crystal; space group; case; functional; result
rhombohedral Ta4V3C7; R-3m; -; rev-vdW-DF2; density of states within about 0.4 eV of the Fermi energy 0.453 states/eV per atom
triclinic La3NiCu3; P-1; Cu-site Ag (next to 2 Cu), substitution level 1/12; r²SCAN+SOC; density of states within about 0.4 eV of the Fermi energy 0.724 states/eV per atom
YCu3Ga2; P6/mmm; Sn substituting for Ga, 1 in 12; EV93; density of states within about 0.4 eV of the Fermi energy 0.463 states/eV per atom
orthorhombic Ga4N2PSb; Pmm2; -; DFT (PBEsol); density of states within about 0.4 eV of the Fermi energy 0.224 states/eV per atom
Sn2GeTe2Se2; C2/m; -; DFT (PBEsol); "density of states within about 0.4 eV of the Fermi energy 0.382 states/eV per atom; VRH shear modulus G 13.32 GPa; Young's modulus (Voigt–Reuss–Hill average) 36.64 GPa; highest phonon frequency at q = 0 for the cell used in the calculation 176.0 cm⁻¹; E_mix (ref. Sn2GeTe4 and Sn2GeSe4, both C2/m) 14.54 meV/atom; νH 0.375"
tetragonal Sc2RuAgC; P4/mmm; Ru-site Fe, substitution level 1/6; DFT (PBEsol); "density of states within about 0.4 eV of the Fermi energy 0.542 states/eV per atom; spin polarization near the Fermi level -1.62 %; net μ_spin per cell 0.218 μ_B; maximum local spin moment 0.277 μ_B"
tetragonal Ti5MoCo4; P4/mmm; -; DFT-LDA; density of states within about 0.4 eV of the Fermi energy 1.096 states/eV per atom
orthorhombic Ti3TaMo8; Immm; Mo-site W (next to 4 Mo, 1 Ta and 3 Ti), substitution level 1/24; optB88-vdW; density of states within about 0.4 eV of the Fermi energy 0.753 states/eV per atom